the gas-phase dissociative electron attachment e⁻ + Al(NCO)3 → Al(NCO)2 + NCO⁻ | ωB97M-V//ωB97X-D3(BJ) (remark: not checked against measurements) | thermochemical onset at 0 K: 1.90 eV
reaction COF2(g) + e⁻ → CF2⁺(g) + O(g) + 2e⁻ | r2SCAN-D4//ωB97X-D3(BJ) (remark: not checked against measurements) | thermochemical onset at 0 K: 18.00 eV
V⁻ + I channel of DEA to gaseous VI | PBE0-D3(BJ)//ωB97X-D3(BJ) (remark: not checked against measurements; includes a large, rough spin-orbit shift) | thermochemical onset at 0 K: 2.62 eV
the gas-phase dissociative ionization e⁻ + CrO(OH) → Cr(OH)⁺ + O + 2 e⁻ | B2GP-PLYP-D3(BJ)//ωB97X-D3(BJ) (remark: not checked against measurements) | thermochemical onset at 0 K: 12.89 eV
OsO2⁻ formation by electron attachment to gas-phase OsO3 with loss of a neutral oxygen atom | B2GP-PLYP-D3(BJ)//ωB97X-D3(BJ) (remark: not checked against measurements) | thermochemical onset at 0 K: 3.58 eV
polar dissociation of an isolated POF molecule to PO⁺ and F⁻ by electron impact | PBE0-D3(BJ)//ωB97X-D3(BJ) (remark: not checked against measurements) | thermochemical onset at 0 K: 10.87 eV
dissociative electron attachment to gas-phase AlCl(PH3) producing AlCl⁻ and PH3 | ωB97M-V//ωB97X-D3(BJ) (remark: not checked against measurements) | thermochemical onset at 0 K: 0.08 eV
gas-phase dissociative electron attachment e⁻ + Al(vinyl)2 → Al(vinyl)⁻ + C2H3 | B2GP-PLYP-D3(BJ)//ωB97X-D3(BJ) (remark: not checked against measurements) | thermochemical onset at 0 K: 2.22 eV